K3 Na1 O12 Tc2 W2 [P63/mmc]
functional: r2SCAN+rVV10
volume: 12.4 Å³/atom

magnesium nickel platinum oxide Mg2Ni4PtO8 [I4/mmm]
functional: r2SCAN+U
calculated least direct gap: 2.90 eV

potassium copper arsenide KCuAs [P63/mmc]
functional: r²SCAN
volume: 24.6 Å³/atom

sodium manganese fluoride NaMn2F6 [P-31c]
functional: GGA-PBE
largest atomic moment: 3.80 μB
magnetisation: 0.92 T
size of the spin polarisation at Fermi level: 100 %
lead of parallel spins over the best other order: 18 meV per magnetic atom